| crystal | symmetry | method | result |
|---|---|---|---|
| K2Ni3Se4 | Fddd | DFT-PBE | density ρ 4.33 g/cm3; decomposition energy ΔE$_d$ (compound minus competing phases) -51 meV atom⁻¹; cohesive energy per atom 3.58 eV per atom |
| cubic perovskite CrBaO$_3$ | Pm-3m, no. 221 | DFT-r2SCAN | net spin moment 0.00 μ_B/atom |
| Ba3Au2H8 | I4/mmm | DFT-r2SCAN | density ρ 6.96 g/cm3; decomposition energy ΔE$_d$ (compound minus competing phases) 42 meV atom⁻¹; cohesive energy per atom 2.87 eV per atom; electronic density of states at the Fermi level N(E$_F$) 0.08 per eV per atom |
| PtPd$_2$GdB | P4mm, no. 99 | DFT-r2SCAN | bulk modulus K 163 GPa |